Calculated properties

When Co7Pb intermetallic (I4/mmm, tetragonal) is calculated with optB86b-vdW, the magnetic moment is 1.16 μB/atom.

When the samarium cobalt boride SmCo3B (Pm-3m, cubic) (lattice fixed to that of SmRh3B) is calculated with PBEsol, the magnetic moment is 1.32 μB/atom.

When Fe6CN2 (P-31m) (at 20 GPa) is calculated with PBEsol (remark: doubtful), the magnetic moment is 0.67 μB/atom.

When GaNiSi2O6 (R3, rhombohedral) (R3 ordering, 46% unlike pairs) is calculated with r2SCAN, the magnetic moment is 0.11 μB/atom.

When the magnesium vanadium fluoride MgVF6 (C2/m, monoclinic) is calculated with r²SCAN+D3(BJ), the magnetic moment is 0.12 μB/atom.

We ran rev-vdW-DF2 on the copper molybdenum bromide Cu2MoBr6 (R-3, rhombohedral) (lattice fixed to that of Cu2MoCl6) and found that its magnetic moment is 0.22 μB/atom.

When Ni3Ag (I4/mmm) is calculated with HSE06 (remark: doubtful: the run may have ended in a false, metastable or unconverged electronic or spin state), the magnetic moment is 0.57 μB/atom.

When the rubidium praseodymium selenide RbPrSe2 (R-3m, rhombohedral) (biaxial ε∥ = +0.8%, (10-10) plane) is calculated with PBEsol, the magnetic moment is 0.50 μB/atom.

When CrPd3 intermetallic (I4/mmm, tetragonal) is calculated with r2SCAN, the magnetic moment is 0.85 μB/atom.

When MnCoPtAl intermetallic (F-43m, cubic) (biaxial ε∥ = +1%, (110) plane) is calculated with TPSS, the magnetic moment is 1.25 μB/atom.

When Li5MnPt6 intermetallic (Immm, orthorhombic) (magnetic ordering: ferromagnetic) is calculated with optPBE-vdW, the magnetic moment is 0.33 μB/atom.

We ran HSE06 on TaMnPd6 intermetallic (P4/mmm, tetragonal) and found that its magnetic moment is 0.60 μB/atom.